Computed values

| Compound | Symmetry | Method | Result |
|---|---|---|---|
| SnGeOF2 | C2/m | r2SCAN+rVV10 | average Bader volume per Sn atom 23.9 Å^3; average Bader volume per Ge atom 19.1 Å^3; average Bader volume per O atom 14.2 Å^3; average Bader volume per F atom 14.0 Å^3 |
| Pd3Cu7 | C2/m | r2SCAN | average Bader volume per Pd atom 15.6 Å^3; average Bader volume per Cu atom 11.3 Å^3 |
| C₄₀H₂₆K₂O₈ | #15 | r2SCAN+rVV10 | average Bader volume per K atom 20.0 Å^3; average Bader volume per H atom 5.2 Å^3; average Bader volume per C atom 9.8 Å^3; average Bader volume per O atom 17.1 Å^3 |
| Sr₃BiO₃Cl₃ | #62 | r2SCAN | average Bader volume per Sr atom 18.1 Å^3; average Bader volume per Bi atom 27.8 Å^3; average Bader volume per O atom 16.6 Å^3; average Bader volume per Cl atom 30.8 Å^3 |
| TiTaO₄ | #109 | r2SCAN+U | average Bader volume per Ti atom 8.3 Å^3; average Bader volume per Ta atom 9.0 Å^3; average Bader volume per O atom 12.8 Å^3 |
| Ag2AuSn4 | C2/m | r2SCAN | average Bader volume per Ag atom 19.3 Å^3; average Bader volume per Au atom 24.6 Å^3; average Bader volume per Sn atom 25.2 Å^3 |
| Pb(VO)₂(PO₄)₂ | #14 | r2SCAN+U | average Bader volume per Pb atom 22.1 Å^3; average Bader volume per V atom 7.6 Å^3; average Bader volume per P atom 2.8 Å^3; average Bader volume per O atom 14.6 Å^3 |
| caesium chlorochromate | #62 | r2SCAN | average Bader volume per Cs atom 35.2 Å^3; average Bader volume per Cr atom 7.6 Å^3; average Bader volume per Cl atom 31.3 Å^3; average Bader volume per O atom 18.4 Å^3 |
| Y₂ScPd₅Al₂ | #127 | r2SCAN | average Bader volume per Y atom 15.4 Å^3; average Bader volume per Sc atom 11.2 Å^3; average Bader volume per Pd atom 24.9 Å^3; average Bader volume per Al atom 8.0 Å^3 |
| MnScInTe3 | Pnma | r2SCAN+rVV10 | average Bader volume per Mn atom 15.1 Å^3; average Bader volume per Sc atom 12.0 Å^3; average Bader volume per In atom 29.2 Å^3; average Bader volume per Te atom 41.2 Å^3 |
| YAg₂Cl₅ | #15 | r2SCAN+rVV10 | average Bader volume per Ag atom 19.8 Å^3; average Bader volume per Y atom 14.0 Å^3; average Bader volume per Cl atom 29.3 Å^3 |
| EuPdPb₂ | #63 | r2SCAN | average Bader volume per Eu atom 22.1 Å^3; average Bader volume per Pd atom 23.0 Å^3; average Bader volume per Pb atom 29.4 Å^3 |
| KNaEuTaO₅ | #129 | r2SCAN | average Bader volume per K atom 19.9 Å^3; average Bader volume per Na atom 8.0 Å^3; average Bader volume per Eu atom 14.9 Å^3; average Bader volume per Ta atom 10.5 Å^3; average Bader volume per O atom 15.9 Å^3 |
| Ti₂Te₃ | #148 | r2SCAN+rVV10 | average Bader volume per Ti atom 11.5 Å^3; average Bader volume per Te atom 34.2 Å^3 |
| Ba₂Au₃Ga₄Sb | #115 | r2SCAN | average Bader volume per Ba atom 25.9 Å^3; average Bader volume per Au atom 27.8 Å^3; average Bader volume per Ga atom 18.2 Å^3; average Bader volume per Sb atom 28.6 Å^3 |
| CsRb2VSe4 | I-42m | r2SCAN+rVV10 | average Bader volume per Cs atom 38.1 Å^3; average Bader volume per Rb atom 29.7 Å^3; average Bader volume per V atom 11.0 Å^3; average Bader volume per Se atom 43.4 Å^3 |